DFT results

We ran r²SCAN+rVV10 on trigonal La₂RbAsS₂ [P3̄m1] and found that its mass that the first step gives off as S is 1.9 %.

We ran r²SCAN+rVV10 on RbY2AsS2 [P-3m1] and found that its mass that the first step gives off as S is 2.4 %.

We ran r²SCAN+rVV10 on Sr2Sc2S5 [Cmcm] and found that its mass that the first step gives off as S is 4.5 %.

When monoclinic sodium lutetium sulfide NaLu₅S₈ [C2/m] is calculated with DFT (r2SCAN), the mass that the first step gives off as S is 5.6 %.

We ran DFT (r2SCAN) on monoclinic lithium zirconium sulfide Li₂ZrS₃ [C2/c] and found that its mass that the first step gives off as S is 8.0 %.

When orthorhombic ordered ThSe₀.₅S₁.₅ [Pmc2₁] is calculated with rev-vdW-DF2, the mass that the first step gives off as S is 1.5 %.

We ran r²SCAN+rVV10 on monoclinic thallium zirconium tin sulfide Tl₂ZrSnS₄ [C2/c] and found that its mass that the first step gives off as S is 4.3 %.

When Ba2Lu2S5 [Cmc21] is calculated with r²SCAN+rVV10, the mass that the first step gives off as S is 4.1 %.

When monoclinic potassium titanium sulfide K₂TiS₃ [C2/m] is calculated with DFT (r2SCAN), the mass that the first step gives off as S is 14.4 %.

When orthorhombic yttrium actinium sulfide YAcS₃ [Pnma] is calculated with r²SCAN+rVV10, the mass that the first step gives off as S is 2.3 %.

When RbCdAuS2 [Pcca] is calculated with r²SCAN+rVV10, the mass that the first step gives off as S is 2.3 %.

When tetragonal lithium lanthanum sulfide LiLa₅S₈ [I4̄] is calculated with DFT (r2SCAN), the mass that the first step gives off as S is 6.7 %.

We ran r²SCAN+rVV10 on tetragonal potassium barium titanium sulfide K₂BaTiS₄ [I4̄2m] and found that its mass that the first step gives off as S is 3.3 %.